AuIrS<sub>4</sub> (space group P2/m, monoclinic)
functional: PET-MAD-S 1.6 (machine-learned potential)
formation energy per atom: -0.37 eV atom⁻¹